According to MACE-MPA-0 (machine-learned potential), Au3Sn [Fm-3m] has a lowest zone-centre optic mode frequency (negative when imaginary) of 62.96 cm⁻¹. At the AM05 level, In$_3$Ni$_5$ [Cmmm, no. 65] (under biaxial strain of +1.6% in the (010) plane) shows a computed band gap of 0.00 eV. According to hybrid DFT (HSE06), 33R-SiC (under biaxial strain of +2.4% in the (10$\bar{1}$0) plane) has a computed band gap of 2.59 eV. In experiments on unstrained SiC (33R, R3m), the band gap is 3.0 eV (4.2 K). At the hybrid DFT (HSE06) level, PdAgPt$_4$Ge$_2$ [Cm, no. 8] shows a volume of 15.5 Å³/atom. At the DFT (r2SCAN) level, ZnCd$_6$S$_2$Se$_5$ [R3m, no. 160] shows a volume of 27.0 Å³/atom. According to rVV10, C$_{20}$H$_{16}$Br$_4$FeS$_8$Se$_8$ [P$\bar{1}$, no. 2] has a largest H–ligand distance in the first coordination shell of 1.100 Å. At the DFT (r2SCAN) level, W$_2$Si$_3$C$_5$ [Imm2, no. 44] (uniaxially strained by -1.5% along [010]) shows a volume of 11.5 Å³/atom. At the DFT (r2SCAN) level, Al$_3$BAs$_3$Sb [Amm2, no. 38] (uniaxially strained by -2% along [001]) shows an E$_{strain}$ of 2.609 meV per atom and a stress along the uniaxial loading direction (positive for tension) of -1.868 GPa. According to DFT (r2SCAN), Cs$_3$SeO$_4$F [I4/mcm, no. 140] has a ΔH$_f$ of -1.88 eV/atom. According to hybrid DFT (HSE06), Nb2Co2GaBi [I-42d] has a ΔH$_f$ of -0.09 eV/atom. At the WC level, LaLuSbBi [R3m, no. 160] (remark: doubtful: it includes the strain energy of another functional's geometry) shows a ΔH$_f$ of -1.01 eV/atom. According to PET-MAD-S 1.6 (machine-learned potential), Hg$_2$BeMgTe$_4$ [P3m1, no. 156] has a C$_{44}$ of 12.74 GPa, a Poisson's ratio (Voigt–Reuss–Hill average) of 0.338, a longitudinal sound speed in the polycrystalline material of 3.132 km/s, a S-wave velocity of the polycrystalline material of 1.550 km/s and a Debye characteristic temperature from elastic data of 163.4 K.